## Si<sub>0.5</sub>Ge<sub>0.5</sub>(100) surface with OH on the Si atom and H on the Ge atom of every dimer, on alternating sides of the dimer row, etch step (*Ge)2(*GeH)Si(OH) + H2O(g) + H2O(g) → (*Ge)(*GeH)Si(OH)2 + *GeH + H2O(g) (H2O breaking the Si-Ge back bond, with a second H2O as the proton's relay), at the Si that starts bonded to O at 1.66, Ge at 2.39, Ge at 2.39 and Ge at 2.46 Å, whose 2.39 Å bond breaks, 1.22 nm² cell
r2SCAN+rVV10 results
remark: one random arrangement of the alloy
Si-O distance at the transition state (a bond that the reaction forms): 1.70 Å
O-H distance at the transition state (a bond that the reaction forms): 1.00 Å
Ge-H distance at the transition state (a bond that the reaction forms): 1.85 Å
O-H distance at the TS (shorter of the two bonds cleaved): 1.18 Å
O···H distance in the TS, longer of the two bonds that break: 1.62 Å
silicon–germanium separation in the transition state for the bond that breaks: 3.43 Å

## amorphous SiO2 with 1.4 free OH per nm², etch step (*O)Si(OH)3 + H2O(g) → *OH + Si(OH)4(g) (H2O breaking the last Si-O back bond; once the site has reacted with 2 H2O), at the Si that starts bonded to O at 1.61, O at 1.63, O at 1.63 and O at 1.63 Å, whose 1.63 Å bond breaks, 1.45 nm² cell
r2SCAN+rVV10 results
remark: one patch of a glass that a learned potential made; one site of one small amorphous model; the reference surface relaxed to a lower form; the surface is metastable, as it has a lower form
Si-O distance at the transition state (a bond that the reaction forms): 1.78 Å
O-H distance at the transition state (a bond that the reaction forms): 1.26 Å
oxygen–hydrogen separation in the transition state for the bond that breaks: 1.16 Å
silicon–oxygen separation in the transition state for the bond that breaks: 1.93 Å
ν<sub>imag</sub>(TS) (lower bound): 880 1/cm